Computed values

- amorphous InGaZnO4 (cooled at 270 K/ps), O atom (bonded to 2 In and 2 Zn at 1.99 to 2.12 Å), defect-free, quenched sample 6: r²SCAN (remark: such values missed their lab check; a learned potential made the glass; the sign means little, as η is near 1) quadrupole coupling C_Q of ¹⁷O -2.62 MHz, field-gradient asymmetry η 0.96
- amorphous SiO$_{2}$ with 4.1 OH/nm², reaction O-H* + Ru(tmm)(CO)3 → O-Ru(CO)3(tmm·H)* (Ru(tmm)(CO)3 = tricarbonyl(trimethylenemethane)ruthenium) at a full inhibitor layer of methanesulfonic acid (bound by MeSO3H + OH* → CH3SO3* + H2O; 3.4 per nm²), less one molecule per cell,, 1.45 nm² supercell: ωB97M-V//r2SCAN+rVV10 (remark: not checked against measurements; one patch of a glass that a learned potential made; the slab has a lower form) reaction energy (from the separated reactants to the adsorbed products) -0.28 eV
- Ru (P6$_{3}$/mmc, hexagonal), Se solute atom at an Ru lattice site near the I2 SF on (0001): r²SCAN (remark: this method missed its lab check; the reference site may not be converged) change in the fault energy per 1% of sites (estimated for a dilute random solution) -49.8 mJ/m²
- hydroxylated monoclinic HfO$_{2}$ (-111) facet with 2.3 terminal OH and 2.3 μ-OH groups per nm², C atom (in C4H10Al; bonded to 3 H and C; one of 2 alike) of the adsorbed product of the step O-H* + AlEt3 → O-AlEt2* + C2H6, at a coverage of 0.76/nm²: PBEsol ΔSCF on r2SCAN+rVV10 geometries (remark: not checked against measurements; the product may have lower forms) core-level C 1s binding-energy shift (relative to C bonded to 3 H and C in gaseous AlEt3) -0.85 eV
- bare Mo(110) slab, O atom (bonded to C and Hf, and to Mo of the surface; one of 3 alike) of intact adsorbed Hf(OMe)4, at a coverage of 0.89/nm²: r2SCAN ΔSCF on r2SCAN+rVV10 geometries (remark: not checked against measurements) core-level O 1s binding-energy shift (relative to O bonded to C and Hf in gaseous Hf(OMe)4, after adding the adsorbate-free surface's work function) -0.68 eV, initial-state part of the O 1s shift (relative to O bonded to C and Hf in gaseous Hf(OMe)4, after adding the adsorbate-free surface's work function) 1.88 eV, final-state (screening) part of the O 1s shift (relative to O bonded to C and Hf in gaseous Hf(OMe)4, after adding the adsorbate-free surface's work function) -2.56 eV
- c-In$_{2}$O$_{3}$, O vacancy, with 1 × 10²⁰ cm⁻³ of charge-neutral defects: r2SCAN + T-matrix and Boltzmann transport (remark: this method missed its lab check; a lower structure may have been missed; this charge state may not be the stable one) reduction of the lattice thermal conductivity at 300 K 28 %, added thermal resistivity at 300 K 29 m K/kW
- H-terminated Si(100)-(2×1), one H per dimer atom, etch step Br2(g) → Br (on its neighbour Si) + Br (on the site's own Si), with the surface's Si-Si parted (the first reaction of Br2 near the Si-Si back bond of (*Si)2(*SiH)SiH), 1.18 nm² surface cell: ωB97M-V//r2SCAN+rVV10 (remark: r2SCAN+rVV10 missed its lab check on barriers; another bond may react more easily) activation barrier (from the adsorbed state) 0.78 eV, transition-state energy (relative to the separated reactants) 0.57 eV, reverse barrier 3.32 eV, overall barrier (largest rise from any state to a later one) 0.78 eV